Calculated properties

When Hf₃TaRu₄ (P4/mmm) is calculated with r2SCAN, the volume per atom is 16.5 A^3/atom.
When ordered Ga₀.₅Al₀.₅P (P4̄m2) is calculated with HSE06+D3, the volume per atom is 19.8 A^3/atom.
When Hf₆CN₅ (C2/m) is calculated with r2SCAN, the volume per atom is 11.7 A^3/atom.
When Pb₇CdSn₈Te₁₆ (Cm) (without spin polarization) is calculated with HSEsol, the volume per atom is 31.8 A^3/atom.
When K₅CuO₂S (P4/mmm) is calculated with r2SCAN+rVV10, the volume per atom is 25.9 A^3/atom.
When Cu2GaAlS4 (I-4) is calculated with r2SCAN+rVV10, the volume per atom is 18.3 A^3/atom.
We ran r2SCAN+rVV10 on ScTi₂Sn (Cmcm) (without spin polarization) and found that its volume per atom is 19.2 A^3/atom.
When CuMg₂GaS₄ (I4̄) is calculated with r2SCAN, the volume per atom is 20.5 A^3/atom.